First-principles data

Within DFT-r2SCAN, Pb substituting for Mg in Mg2Pt3Si [R-3m] (1 in 8) is found to have a substitution energy of 2.16 eV. Within SCAN, CdSn5S6 [C2/m] is found to have a calculated band gap of 0.42 eV. Bi substituting for Zn in Zn4SnGeO8 [I-4m2] (1 in 8) was studied in DFT-PBEsol, where its calculated max. energy gap near EF equals 0.833 eV and its calculated HOMO-LUMO energy gap ΔEHL equals 0.000 eV. Within DFT-HSE06, a vanadium-for-In substitution in Cu3Au-type Pt3In (1 out of 8) is found to have a substitution energy of -0.48 eV. Within HSE12s, the thallium manganese trichloride (001) surface [Pnma] (t_film = 14.4 Å) is found to have an electron affinity of 3.34 eV. Within HISS+SOC, the LiScPdSn (110) surface [F-43m] (t_film = 9.1 Å) is found to have an electron affinity of 2.67 eV. A P-for-Se substitution in a sheet of TeSe2 (1 out of 24) was studied in DFT-PBEsol, where its lattice parameter a equals 3.869 Å, its b-axis lattice constant equals 5.144 Å, its thickness between the outermost atoms equals 2.110 Å, its average distance from the dopant site to its 2 nearest neighbors equals 2.432 Å and its areal strain based on area per atom equals -0.574 %. Ti2RuRh [Fm-3m] was studied in DFT-PBEsol, where its DOS within ~0.4 eV of EF equals 0.940 states/eV per atom. A neutral missing Ge atom (site 2 of 2) in GeSiC3 [Cm] (50 atoms/cell) was studied in DFT-HSE06, where its DOS within ~0.4 eV of EF equals 0.084 states/eV per atom. The (010) surface of Pb2SnSSe2 [Imm2] (12.0 Å film) was studied in MS-PBEl, where its electron affinity equals 3.12 eV. A Ti-for-Zr substitution in HfZrIr6 [P4/mmm] (1 out of 4) was studied in DFT-r2SCAN, where its DOS within ~0.4 eV of EF equals 0.704 states/eV per atom. Within SG4, the (001) surface of Nb2WMo8 [C2/m] (20.4 Å film) (remark: doubtful: it includes the strain energy of another functional's geometry) is found to have an E_surf of 3.52 J/m^2.